DFT results

[r2SCAN] Hf10Ge7 (P-31m), (10-11) surface: WF = 3.70 eV